We ran PBEsol on HSE06 geometries on the S<sub>O</sub>–Y<sub>Hf</sub> pair in m-hafnia (charge 0, spin 1/2, on the O site with 3 Hf at a mean 2.08 Å, about C1 symmetry, nucleus: Hf with 7 O at 2.06 to 2.27 Å and 1 S at 2.76 Å, 2.76 Å from the atom with the most spin) (remark: this charge is never the stable one) and found that its N↑ − N↓ in the atom's Voronoi cell is -0.004 electrons.
When the Mg<sub>C</sub>–Si<sub>C</sub> pair in diamond (carbon) (charge -1, spin 1/2, about Cs symmetry, nucleus: Si with 4 C at 1.83 to 1.94 Å and 1 Mg at 2.22 Å, part of the defect, 1.94 Å from the atom with the most spin) is calculated with DD-PBE0 on HSE06 geometries, the N↑ − N↓ in the atom's Voronoi cell is 0.017 electrons.
When Al on Si's site next to Cl on C's site in 4H-SiC (space group P63mc) (4H polytype, charge +1, spin 1/2, on the hexagonal site of C and the hexagonal site of Si, about Cs symmetry, nucleus: Si with 4 C at 1.88 to 1.90 Å and 1 Si at 2.62 Å, 2.62 Å from the atom with the most spin, mean of 2 alike) is calculated with r2SCAN on HSE06 geometries, the N↑ − N↓ in the atom's Voronoi cell is 0.049 electrons.
When the Nb<sub>Zr</sub>–Sr<sub>Zr</sub> pair in monoclinic zirconium dioxide (space group P2<sub>1</sub>/c) (charge -2, spin 1/2, about C1 symmetry, nucleus: O with 1 Zr at 1.99 Å, 1 Nb at 2.01 Å and 1 Sr at 2.44 Å, 2.01 Å from the atom with the most spin) is calculated with r2SCAN on HSE06 geometries, the N↑ − N↓ in the atom's Voronoi cell is 0.036 electrons.
When the Sc<sub>Hf</sub> defect in hafnon (hafnium silicate) (charge 0, spin 1/2, about C1 symmetry, nucleus: Si with 4 O at 1.59 to 1.67 Å, 1.67 Å from the atom with the most spin) is calculated with r2SCAN on HSE06 geometries (remark: a lower, rearranged state exists), the N↑ − N↓ in the atom's Voronoi cell is -0.012 electrons.
We ran PBEsol on HSE06 geometries on vanadium at the Ga position in ZB gallium arsenide (charge -1, spin 3/2, about C3v symmetry, nucleus: Ga with 4 As at 2.42 to 2.46 Å, 3.93 Å from the atom with the most spin, mean of 3 alike) and found that its N↑ − N↓ in the atom's Voronoi cell is 0.010 electrons.
We ran HSE06 on the La<sub>Hf</sub>–V<sub>O</sub> pair in ordered Hf<sub>0.5</sub>Zr<sub>0.5</sub>O<sub>2</sub> (space group Pc) (polar orthorhombic phase, Hf and Zr in alternate (001) planes, charge -2, spin 1/2, on the O site with 2 Hf and 1 Zr at a mean 2.11 Å, about C1 symmetry, nucleus: Zr with 7 O at 2.00 to 2.29 Å, with the most spin) and found that its N↑ − N↓ in the atom's Voronoi cell is 0.244 electrons, its spin-up minus spin-down s occupation in the atom's PAW sphere is 0.018 electrons, its integrated p spin density inside the atomic PAW sphere is 0.002 electrons, its d-orbital spin population in the atom's PAW sphere is 0.156 electrons and its atomic f spin population ρ<sub>f</sub> (PAW sphere) is 0.001 electrons.
When the Zr<sub>Si</sub>–Na<sub>i</sub> pair in low quartz (silica) (charge 0, spin 1/2, about C1 symmetry, nucleus: Na with 6 O at 2.14 to 2.47 Å, part of the defect, 3.16 Å from the atom with the most spin) is calculated with PBEsol on HSE06 geometries (remark: this charge is never the stable one), the N↑ − N↓ in the atom's Voronoi cell is 0.007 electrons.
We ran r2SCAN on HSE06 geometries on the Si<sub>Al</sub>–Zr<sub>Al</sub> pair in wurtzite aluminum nitride (charge 0, spin 1, about C1 symmetry, nucleus: Si with 4 N at 1.71 to 1.79 Å, part of the defect, 3.2 Å from the atom with the most spin) and found that its N↑ − N↓ in the atom's Voronoi cell is 0.026 electrons.
When Au on Si's site next to Ge on Si's site in diamond cubic Si (space group Fd-3m) (charge 0, spin 3/2, about C3v symmetry, nucleus: Si with 4 Si at 2.34 to 2.36 Å, 3.87 Å from the atom with the most spin, mean of 6 alike) is calculated with HSE06 (remark: the ground state is unsure), the N↑ − N↓ in the atom's Voronoi cell is 0.039 electrons, the spin-up minus spin-down s occupation in the atom's PAW sphere is 0.001 electrons, the integrated p spin density inside the atomic PAW sphere is 0.010 electrons and the d-orbital spin population in the atom's PAW sphere is 0.004 electrons.
We ran DD-PBE0 on HSE06 geometries on the N<sub>Ge</sub>–O<sub>i</sub> pair in diamond-cubic germanium (space group Fd-3m) (at the measured lattice, charge 0, spin 1/2, about C1 symmetry, nucleus: Ge with 4 Ge at 2.45 Å, 4.03 Å from the atom with the most spin, the higher in isotropic coupling's size of 2 such) and found that its N↑ − N↓ in the atom's Voronoi cell is 0.035 electrons.
We ran DD-PBE0 on HSE06 geometries on the N<sub>O</sub> defect in zircon-type ZrSiO<sub>4</sub> (charge +3, spin 1, about C1 symmetry, nucleus: Si with 4 O at 1.58 to 1.77 Å, 2.41 Å from the atom with the most spin) (remark: this charge is never the stable one; a lower, rearranged state exists) and found that its N↑ − N↓ in the atom's Voronoi cell is 0.019 electrons.
When the Co<sub>i</sub> defect in zincblende Si<sub>0.5</sub>Ge<sub>0.5</sub> (space group F-43m) (an ordered alloy, charge 0, spin 3/2, about Td symmetry, nucleus: Si with 4 Ge at 2.40 Å, 4.61 Å from the atom with the most spin, mean of 12 alike) is calculated with r2SCAN on HSE06 geometries, the N↑ − N↓ in the atom's Voronoi cell is 0.022 electrons.
We ran DD-PBE0 on HSE06 geometries on Al on Y's site in cubic Y2O3 (space group Ia-3) (charge +2, spin 1, on the Y site with 6 O at a mean 2.28 Å, about C2 symmetry, nucleus: Y with 6 O at 2.22 to 2.43 Å, 2.24 Å from the atom with the most spin, mean of 2 alike) and found that its N↑ − N↓ in the atom's Voronoi cell is -0.013 electrons.